DFT results

Q: What does MACE-MPA-0 (machine-learned potential) give for Cs<sub>3</sub>RbTeSSe<sub>4</sub> (space group Cm)?
A: The isotropic shear modulus μ (Hill approximation) is 5.46 GPa, the modulus of elasticity (Hill average) is 14.14 GPa, the highest Gamma-point phonon wavenumber of the calculated cell is 330.5 cm-1, the mixing energy relative to Rb<sub>4</sub>TeSSe<sub>4</sub> and Cs<sub>4</sub>TeSSe<sub>4</sub> in the Cm structure is 3.515 meV/atom, the isotropic Poisson ratio (VRH) is 0.295 and the speed of sound (longitudinal, polycrystalline) is 2.197 km s⁻¹.

Task: estimate the r2SCAN meta-GGA result for Bi2LiK2RbCs2 (space group R3m).
Answer: isotropic shear modulus μ (Hill approximation) 5.89 GPa, modulus of elasticity (Hill average) 15.10 GPa, mixing energy relative to Rb<sub>3</sub>K<sub>2</sub>LiBi<sub>2</sub> and Cs<sub>3</sub>K<sub>2</sub>LiBi<sub>2</sub> in the R-3m structure -0.836 meV/atom, isotropic Poisson ratio (VRH) 0.281, speed of sound (longitudinal, polycrystalline) 2.176 km s⁻¹ and polycrystalline shear wave velocity 1.201 km s⁻¹

Task: estimate the SevenNet-0 (machine-learned potential) result for La<sub>2</sub>YCu<sub>3</sub>O<sub>6</sub> (space group C2/m).
Answer: isotropic shear modulus μ (Hill approximation) 24.93 GPa, modulus of elasticity (Hill average) 69.16 GPa, isotropic Poisson ratio (VRH) 0.387, speed of sound (longitudinal, polycrystalline) 5.108 km s⁻¹, polycrystalline shear wave velocity 2.193 km s⁻¹ and Debye temperature from elastic wave velocities 284.5 K

Task: estimate the DFT (PBEsol) result for ZnO2 (space group Pa-3).
Answer: isotropic shear modulus μ (Hill approximation) 67.82 GPa, modulus of elasticity (Hill average) 178.1 GPa, second-order elastic constant C<sub>11</sub> 249.2 GPa, second-order elastic constant C<sub>12</sub> 113.6 GPa, second-order elastic constant C<sub>44</sub> 67.84 GPa and isotropic Poisson ratio (VRH) 0.313

Task: estimate the DFT (PBEsol) result for ScIn<sub>2</sub>Ga<sub>2</sub>N<sub>5</sub> (space group Cm).
Answer: isotropic shear modulus μ (Hill approximation) 60.98 GPa, modulus of elasticity (Hill average) 161.7 GPa, isotropic Poisson ratio (VRH) 0.326, speed of sound (longitudinal, polycrystalline) 6.289 km s⁻¹, polycrystalline shear wave velocity 3.196 km s⁻¹ and Debye temperature from elastic wave velocities 448.2 K

Task: estimate the PET-OMAD-S+D3(BJ) (machine-learned potential) result for ordered HfS<sub>0.5</sub>Se<sub>1.5</sub> (space group Pmn2<sub>1</sub>).
Answer: isotropic shear modulus μ (Hill approximation) 27.48 GPa, modulus of elasticity (Hill average) 68.29 GPa and isotropic Poisson ratio (VRH) 0.242

Task: estimate the PET-MAD-S 1.6+D3(BJ) (machine-learned potential) result for Cd4Zn6SeS3Te6 (space group Cm).
Answer: isotropic shear modulus μ (Hill approximation) 19.95 GPa, modulus of elasticity (Hill average) 52.96 GPa, highest Gamma-point phonon wavenumber of the calculated cell 312.9 cm-1, mixing energy relative to Cd<sub>2</sub>Zn<sub>3</sub>S<sub>2</sub>Te<sub>3</sub> and Cd<sub>2</sub>Zn<sub>3</sub>Se<sub>2</sub>Te<sub>3</sub> in the R3m structure -5.464 meV/atom, isotropic Poisson ratio (VRH) 0.327 and speed of sound (longitudinal, polycrystalline) 3.765 km s⁻¹

Q: What does rigid-ion Morse (force field) give for SrMgZn<sub>3</sub>O<sub>5</sub> (space group Cm)?
A: The isotropic shear modulus μ (Hill approximation) is 65.81 GPa, the modulus of elasticity (Hill average) is 163.7 GPa, the highest Gamma-point phonon wavenumber of the calculated cell is 712.7 cm-1, the isotropic Poisson ratio (VRH) is 0.243, the speed of sound (longitudinal, polycrystalline) is 5.787 km s⁻¹ and the polycrystalline shear wave velocity is 3.370 km s⁻¹.

Q: What does EAM (force field) give for Fe<sub>3</sub>Ni<sub>2</sub>Pd<sub>3</sub> (space group Cmmm)?
A: The isotropic shear modulus μ (Hill approximation) is 45.22 GPa, the modulus of elasticity (Hill average) is 123.8 GPa, the highest Gamma-point phonon wavenumber of the calculated cell is 255.6 cm-1, the mixing energy relative to Fe<sub>3</sub>Pd<sub>5</sub> and Fe<sub>3</sub>Ni<sub>5</sub> in the Cmmm structure is 27.03 meV/atom, the isotropic Poisson ratio (VRH) is 0.369 and the speed of sound (longitudinal, polycrystalline) is 4.724 km s⁻¹.

Q: What does SevenNet-l3i5 (machine-learned potential) give for Ba<sub>4</sub>SnF<sub>10</sub> (space group I4/m)?
A: The isotropic shear modulus μ (Hill approximation) is 21.78 GPa, the modulus of elasticity (Hill average) is 58.19 GPa, the second-order elastic constant C<sub>11</sub> is 89.87 GPa, the second-order elastic constant C<sub>12</sub> is 43.84 GPa, the second-order elastic constant C<sub>13</sub> is 43.10 GPa and the second-order elastic constant C<sub>33</sub> is 91.29 GPa.

Task: estimate the HSE06 hybrid DFT result for K3InBr4 (space group I4/mmm).
Answer: isotropic shear modulus μ (Hill approximation) 7.31 GPa, modulus of elasticity (Hill average) 18.86 GPa, second-order elastic constant C<sub>11</sub> 33.48 GPa, second-order elastic constant C<sub>12</sub> 5.78 GPa, second-order elastic constant C<sub>13</sub> 5.95 GPa and second-order elastic constant C<sub>33</sub> 33.02 GPa

Q: What does PET-MAD-S 1.6+D3(BJ) (machine-learned potential) give for BeZnSe<sub>2</sub> (space group Pmc2<sub>1</sub>)?
A: The isotropic shear modulus μ (Hill approximation) is 40.01 GPa, the modulus of elasticity (Hill average) is 101.0 GPa, the isotropic Poisson ratio (VRH) is 0.262, the speed of sound (longitudinal, polycrystalline) is 5.006 km s⁻¹, the polycrystalline shear wave velocity is 2.844 km s⁻¹ and the Debye temperature from elastic wave velocities is 349.7 K.

Task: estimate the PET-OMat-S (machine-learned potential) result for SrCa<sub>3</sub>Ge<sub>2</sub>S<sub>8</sub> (space group C2).
Answer: isotropic shear modulus μ (Hill approximation) 20.32 GPa, modulus of elasticity (Hill average) 52.58 GPa, highest Gamma-point phonon wavenumber of the calculated cell 387.7 cm-1, mixing energy relative to Ca<sub>2</sub>GeS<sub>4</sub> and Sr<sub>2</sub>GeS<sub>4</sub> in the Fddd structure 2.523 meV/atom, isotropic Poisson ratio (VRH) 0.294 and speed of sound (longitudinal, polycrystalline) 5.015 km s⁻¹

Q: What does DFT (PBEsol) give for MgFeF<sub>4</sub> (space group C2/c)?
A: The isotropic shear modulus μ (Hill approximation) is 26.98 GPa, the modulus of elasticity (Hill average) is 73.48 GPa, the largest single-site spin moment (m<sub>max</sub>) is 3.495 Bohr magnetons, the isotropic Poisson ratio (VRH) is 0.362, the speed of sound (longitudinal, polycrystalline) is 5.670 km s⁻¹ and the polycrystalline shear wave velocity is 2.640 km s⁻¹.

Task: estimate the MEAM (force field) result for Cr<sub>5</sub>Mn (space group C2/m).
Answer: isotropic shear modulus μ (Hill approximation) 88.24 GPa, modulus of elasticity (Hill average) 227.5 GPa, isotropic Poisson ratio (VRH) 0.289, speed of sound (longitudinal, polycrystalline) 6.416 km s⁻¹, polycrystalline shear wave velocity 3.495 km s⁻¹ and Debye temperature from elastic wave velocities 506.1 K

Task: estimate the EAM (force field) result for ordered Zr<sub>0.75</sub>Ti<sub>0.25</sub>Pd<sub>3</sub> (space group P-3m1).
Answer: isotropic shear modulus μ (Hill approximation) 29.18 GPa, modulus of elasticity (Hill average) 82.38 GPa, highest Gamma-point phonon wavenumber of the calculated cell 224.5 cm-1, mixing energy relative to TiPd<sub>3</sub> and ZrPd<sub>3</sub> in the P63/mmc structure -4.669 meV/atom, isotropic Poisson ratio (VRH) 0.412 and speed of sound (longitudinal, polycrystalline) 4.434 km s⁻¹